Calculations on a surface O atom (bonded to 2 Hf, and to C of the adsorbate; 0.2 Å above the adsorbate-free surface's top heavy atom) beside intact adsorbed CO on clean monoclinic HfO$_2$(001) slab (coverage 0.95 per nm²) with r²SCAN ΔSCF on r²SCAN+rVV10 geometries (remark: its lab check passed, but had no case like this; the surface is metastable, as it has a lower form; a bond of the surface opens) yield a core-level O 1s binding energy (from the vacuum level of the adsorbate-free surface, calibrated to one measured line) of 537.89 eV, a core-level O 1s binding-energy shift (relative to the substrate's own line) of 1.84 eV, an initial-state part of the O 1s shift (relative to the substrate's own line) of 1.31 eV and a final-state (screening) part of the O 1s shift (relative to the substrate's own line) of 0.53 eV. Calculations on the band of the C-C stretch of CH bonded to two C and Ru (mixed with the bend of CH bonded to two C and Ru; the higher in wavenumber of 2 such; one mode per cell) at the reacting site after the step Ru(chd)(CO)3 → Ru(chd)(CO)2* + CO (chd = 1,3-cyclohexadiene) on (0001) surface of β-Si$_3$N$_4$ bearing 6.0 NH$_2$ and 6.0 NH per square nanometer (1.5 nm² cell) with DFT-PBEsol (remark: not checked against measurements; the product may have lower forms) yield an infrared intensity (per cell, field normal to the surface) of 3.3 km/mol. With LAK on r²SCAN geometries, we obtain for an O atom (bonded to 4 In at 2.23 to 2.31 Å) in In-Ga-Zn oxide (amorphous, 4:1:1 metal atomic ratio) (defect-free, quenched sample 7) (remark: such values missed their lab check; a learned potential made the glass) a quadrupole coupling C_Q of ¹⁷O of -1.85 MHz. With DFT-HSE06, we obtain for interstitial H near the interface of amorphous ZrO2 on amorphous Al2O3 (0.3 Å into the amorphous Al2O3 from interface 2, bonded to 1 O at charge +1, bonded to 2 Zr at charge -1) (remark: one site in one model; its depth differs with its charge; this method missed its lab check; includes rebonding) a mass-weighted displacement ΔQ between the charge states (+1/-1) of 12.2 amu^½ Å. Calculations on an O atom (bonded to N, and to Zr of the surface) of intact adsorbed N2O on bare monoclinic ZrO2(-111) (coverage 0.75 per nm²) with HSE06 ΔSCF on r²SCAN+rVV10 geometries (remark: not checked against measurements; less sure, as electrons probably drifted into a level that the hole pulls down) yield a core-level O 1s binding-energy shift (relative to O bonded to N in gaseous N2O) of -0.73 eV. Calculations on the aqueous equilibrium C4H5O5⁻ ⇌ C4H4O5²⁻ + H⁺ (ligand, in any protonation state: L-malate) with r²SCAN-D4/SMD//B3LYP-D4 with 12 explicit outer waters (remark: the method's mean absolute error on like measurements is 2.0 log units) yield a pKa at 25 °C of 2.7. With HSE06 on r²SCAN geometries, we obtain for an In atom (bonded to 5 O; to 6 O without the defect; 2.33 Å from the defect) at an O vacancy (charge +2; the missing O was bonded to 3 In; nearest metals In at 2.1 Å, In at 2.3 Å, In at 2.4 Å, In at 3.0 Å and In at 3.2 Å) in amorphous In-Ga-Zn oxide (In:Ga:Zn = 5:1:6) (remark: such values missed their lab check, which had only other elements; a learned potential made the glass) a quadrupole coupling C_Q of ¹¹⁵In of -260 MHz. Calculations on the etch step (*Ge)2GeF2 + F(g) → (*Ge)GeF3 + *Ge• (F• breaking the Ge-Ge back bond; once the site has reacted with 1 HF) on (2×1)-reconstructed Ge(100) carrying one H on every dimer atom (1.28 nm² cell) with rev-vdW-DF2//r²SCAN+rVV10 (remark: not checked against measurements; its electronic state is in doubt) yield a reaction energy (from the separated reactants to the product) of -3.47 eV. Calculations on W on C's site in C (Fd-3m) (charge 0, spin 1, about Td symmetry, nucleus: C with 4 C at 1.54 to 1.56 Å, 2.96 Å from the atom with the most spin, mean of 12 alike) with PBEsol on HSE06 geometries yield an isotropic ¹³C hyperfine coupling a of 0.62 MHz, an axial ¹³C hyperfine coupling b (A∥ = a + 2b) of 0.62 MHz and a net spin on the atom (in its Voronoi cell) of 0.005 electrons. Calculations on Ti interstitial in a-HfSiO$_4$ (charge +2, mean over cells' lowest sites) with DFT-r2SCAN (remark: this method missed its lab check; a learned potential made the glass) yield a distance from Ti to its nearest atom of 2.06 Å. With r²SCAN+rVV10, we obtain for the reaction OH* + tBuOH → OtBu* + H2O (surface group's replacement) on hydroxylated ZnO (wurtzite) (0001), 5.6 bridging OH/nm^2 (1.08 nm² cell) (remark: the polar slab has an unscreened field; the product isn't quite the equation's) a zero-point correction to the reaction energy (from the separated reactants to the separated products) of -0.04 eV. Calculations on an In atom (bonded to 5 O; to 6 O without the defect; 2.58 Å from the defect) at an O vacancy holding one H (charge +1; as H on metal; the missing O was bonded to 2 In and 1 Ga; nearest metals Ga at 1.9 Å, In at 2.3 Å, In at 2.6 Å, In at 3.2 Å and In at 3.4 Å) in amorphous In-Ga-O with In:Ga = 2:1 with DFT-r2SCAN (remark: such values missed their lab check, which had only other elements; a learned potential made the glass; the sign means little, as η is near 1) yield a quadrupole coupling C_Q of ¹¹⁵In of 197 MHz and a field-gradient asymmetry η of 0.93. With ωB97M-V//ωB97X-D3(BJ) (ωB97X-V for some structures), we obtain for the gas-phase ligand exchange MoOCl4 + Al(N(CH3)2)3 → MoO(N(CH3)2)Cl3 + Al(N(CH3)2)2Cl (remark: not checked against measurements) an activation enthalpy at 298 K (from separated reactants, singlet path) of -89.4 kJ/mol. Calculations on extra O atom at an interstitial site near the amorphous HfO$_2$/amorphous In$_2$O$_3$ interface (1.4 Å into the amorphous In2O3 from interface 1, bonded to 2 In + 1 O at charge +2, bonded to 4 In at charge -2) with DFT-HSE06 (remark: one site in one model; includes a wider rearrangement of the stack; the defect moves or rebonds away from this site; not converged with the cell's size; its depth differs with its charge; this method missed its lab check) yield an effective correlation energy U (charge +1) of -0.76 eV. With DFT-HSE06, we obtain for Al substituting for the Si of a Si dangling bond back-bonded to two N and one O, near the Si$_4$O$_5$N$_2$/Si(001) interface (1.9 Å into the amorphous Si4O5N2 from interface 1) (remark: one site in one model; shallow levels aren't counted) a stable charge across the gap of Si of 0.00 e. With LAK on r²SCAN geometries, we obtain for an O atom (bonded to 2 Ga and 2 Zn; 2.43 Å from the defect) at an O vacancy with one H 2.5 Å away (charge -1; as H on metal; the missing O was bonded to 2 Ga and 2 Zn; the metals nearest to the vacant site are Zn at 1.6 Å, Ga at 2.1 Å, Ga at 2.2 Å, Zn at 2.4 Å and Ga at 3.6 Å) in amorphous Ga-Zn-O with Ga:Zn = 2:1 (remark: such values missed their lab check; a learned potential made the glass; metals trap two of the electrons) a quadrupole coupling C_Q of ¹⁷O of 1.67 MHz.